First-principles data

| compound | case | method | remark | result |
|---|---|---|---|---|
| splitting of adsorbed O2 into 2 oxygen adatoms on the (211) surface of rhodium precovered with 1.7 ethylcyclopentadienyl ligands per square nanometer | 1.78 nm² surface supercell | rev-vdW-DF2 | not checked against measurements; it may split as it lands | reaction energy at infinite separation of the adsorbed species -2.65 eV |
| amorphous Si3N4 with 4.3 F and 4.3 NH per nm² | etch step ClF3(g) → ClF2 (on a further N) + F (on the site's own Si), with none of the surface's bonds parted (the first reaction of ClF3 near the Si-N back bond of (*N)SiF3; once the site has reacted with 2 HF), at a site with one Si that starts bonded to F at 1.57, F at 1.58, F at 1.58 and N at 1.67 Å, 1.16 nm² cell | r2SCAN+rVV10 | not checked against measurements; its edge-sharing tetrahedra may be unusually reactive; one patch of a glass that a learned potential made; one site of one small amorphous model; the product is barely a minimum; the surface is metastable, as it has a lower form | reaction energy ΔE_r (product relative to isolated reactants) -1.14 eV |
| bare tetragonal W2N(001), of the β-Mo2N type | etch step HBr(g) → Br (on 2 W) + H (on 1 W) (HBr splitting its H-Br bond, starting over W and N), 1.46 nm² cell | rev-vdW-DF2//r2SCAN+rVV10 | not checked against measurements; its electronic state is in doubt; the surface is metastable, as it has a lower form | ΔE from the separated reactants to the product -2.73 eV |
| CH3C(O)2CHC(CH2)O* dissociation to CH3C(O)2CHC(CH)O* + H* at the (100) surface of iridium | - | rev-vdW-DF2 | not checked against measurements | reaction energy at infinite separation of the adsorbed species -0.01 eV |
| the reaction cyclo[C(CH)CCCHCH]* → CHC(C)CHCHC* on Al-terminated Ni2Al3(10-11) | - | optB88-vdW//rev-vdW-DF2 | not checked against measurements | reaction energy at infinite separation of the adsorbed species 0.44 eV |
| the reaction SiH2Cl2* → SiH2Cl* + Cl* on Co/Si-terminated CoSi(100) precovered with 1.3 iPr-amd per nm² | 1.56 nm² cell, iPr-amd: N,N'-diisopropylacetamidinate | rev-vdW-DF2 | not checked against measurements; it may split as it lands | reaction energy at infinite separation of the adsorbed species -0.38 eV |
| the reaction SiN(CH3)2* + H* → HN(CH3)2* + Si* on Ni/Si-terminated NiSi(010) (axes b < a < c) | - | rev-vdW-DF2 | not checked against measurements | reaction energy at infinite separation of the adsorbed species 0.29 eV |
| reaction of adsorbed Al(CH3)3Cl with adsorbed NiCl to form adsorbed Al(CH3)2Cl and Ni(CH3)Cl on Ni(111) | - | r2SCAN+rVV10//rev-vdW-DF2 | this method puts whole depositions too far uphill; a bond is so stretched that an adsorbate may be little more than its pieces; a pose with a barely broken bond is lower | reaction energy at infinite separation of the adsorbed species -0.31 eV |
| amorphous Hf2Si2O5N2 | reaction Hf-O + HBr → Hf-Br + H-O of one molecule with one Hf-O bond, at one 2.27 Å bond picked as typical, with the attacked Hf bonded to 5 O and 2 N, and the leaving O to 3 Hf at angles of 101° and 106° to the bond | rev-vdW-DF2 on r2SCAN+rVV10 geometries | the same calculation in r2SCAN+rVV10 missed its lab check on reaction energies; a learned potential made the glass; other bonds change too; the search is unsure in glasses with a metal; the molecule falls apart with no barrier; the attacked bond doesn't fully break | product-state energy with the free molecule plus empty glass as the zero of energy (negative = more stable) 2.13 eV |
| reaction Ti(HN(CH3)2)(N(CH3)2)(NH2)(Cp)* → Ti(N(CH3)2)(NH2)(Cp)* + HN(CH3)2* on N/Ti-terminated TiN(100) | - | rev-vdW-DF2 | this method puts whole depositions too far uphill | reaction energy at infinite separation of the adsorbed species -1.55 eV |
| the reaction PH2* → PH* + H* on Al/Ru-terminated RuAl(110) | - | rev-vdW-DF2 | not checked against measurements | reaction energy at infinite separation of the adsorbed species -0.34 eV |
| reaction AlH2(iPr-amd)* → AlH(iPr-amd)* + H* on Al/Cu-terminated η2-CuAl(001) (axes b < c < a) | iPr-amd: N,N'-diisopropylacetamidinate | rev-vdW-DF2 | this method puts whole depositions too far uphill | reaction energy at infinite separation of the adsorbed species -0.08 eV |
| unpassivated clean AlN(10-10) surface | reaction H2O(g) → OH* + H* (dissociative adsorption; OH goes to the Al atom and H to the N atom) at two top atoms that face each other across a trough (bare Al and bare N), surface cell area 1.23 nm² | rev-vdW-DF2//r2SCAN+rVV10 | not checked against measurements | ΔE_rxn from the separated reactants to the product -2.66 eV |
| reaction Ta(NH3)(Cp)* → Ta(NH3)* + (Cp)* on N-terminated ε-TaN(10-11) | - | r2SCAN+rVV10//rev-vdW-DF2 | this method puts whole depositions too far uphill | reaction energy at infinite separation of the adsorbed species 0.82 eV |
| Si(100)(2×1) with two F atoms per dimer (one on each Si) | etch step (*Si)2(*SiF)SnF + F2(g) → (*Si)2SnF2 + *SiF2 (F2 breaking the Sn-Si dimer bond; Sn in place of the reacting Si atom), 1.18 nm² supercell | r2SCAN+rVV10 | not checked against measurements | reaction energy ΔE_r (product relative to isolated reactants) -7.66 eV |
| the reaction SiI3OCH(CH3)2* → CH3CH(CH3)O* + SiI3* on Si-terminated C49-TiSi2(021) (axes a < c < b) | - | optB88-vdW//rev-vdW-DF2 | not checked against measurements; the surface itself rearranges; an adsorbate has partly split | reaction energy at infinite separation of the adsorbed species -1.30 eV |
| bromine transfer from adsorbed SiHBr to the Si-terminated HfSi(210) surface (b < c < a setting) to form adsorbed SiH | - | rev-vdW-DF2 | not checked against measurements | reaction energy at infinite separation of the adsorbed species -0.10 eV |
| hydrogenated amorphous silicon-carbon alloy (a-SiC:H) with 42 at.% H (model composition Si40C44H60) | reaction Si-CH3 + HBr → Si-Br + CH4 of one molecule with one Si-CH3 bond, one representative site: d(Si–C) = 1.89 Å, attacked Si neighbors 4 C, leaving C neighbors 3 H + 1 Si, ∠Si–C–X = 111°, 111°, 112° from this bond | rev-vdW-DF2 on r2SCAN+rVV10 geometries | the same calculation in r2SCAN+rVV10 missed its lab check on reaction energies; the glass is a bond-switching model | E_products − E_reactants (free molecule and empty glass as reactants, byproduct removed to the gas phase) -1.27 eV |
| reaction cyclo[C(CH3)CH2CH2CHCH]* → MeCpH* + H* on Si-terminated ZrSi2(021) (axes c < a < b) | MeCpH: 1-methylcyclopentadiene | rev-vdW-DF2 | not checked against measurements | reaction energy at infinite separation of the adsorbed species -0.13 eV |
| dissociation of adsorbed SiH4 into SiH3* and H* on Si-terminated CoSi2(111) bearing 0.7 ⁱPr-DAD per nm² | 1.49 nm² cell, iPr-dad: 1,4-diisopropyl-1,4-diazabutadiene | rev-vdW-DF2 | not checked against measurements | reaction energy at infinite separation of the adsorbed species -1.05 eV |
| clean Cu2O(111) surface | etch step CF4(g) → CF3 (near the surface, with no covalent bond to it) + F (on 1 Cu), with the surface's Cu-Cu and Cu-Cu formed (CF4 breaking its C-F bond), 1.24 nm² supercell | HSE06-D3(BJ)//r2SCAN+rVV10 | not checked against measurements; its electronic state is in doubt; the surface is metastable, as it has a lower form | reaction energy ΔE_r (product relative to isolated reactants) 1.92 eV |
| 3C-SiC(001) 2×1 covered by H | reaction Cl(g) + H* → HCl(g) (abstraction by a radical) at a surface Si atom, surface cell area 1.52 nm² | rev-vdW-DF2//r2SCAN+rVV10 | not checked against measurements; the path is probably at a poor site | reaction energy ΔE, separated reactants → separated products -0.91 eV; reaction energy from separated reactants to adsorbed products, before desorption -1.16 eV; desorption energy of the gas-phase product 0.26 eV |
| reaction HfH(cyclo[CCHCHCHCH])(Cp)* → HfH(Cp)* + cyclo[CCHCHCHCH]* on Hf/N-terminated HfN(100) | - | optB88-vdW//rev-vdW-DF2 | this method puts whole depositions too far uphill | reaction energy at infinite separation of the adsorbed species 0.98 eV |
| otherwise H-covered Si(110) | reaction Br* + H* → HBr(g) (recombinative desorption) at two top atoms that face each other across a trough (Si-Br and Ge-H), 1.25 nm² cell | r2SCAN+rVV10 | not checked against measurements | ΔE_rxn (to separated products) 2.90 eV |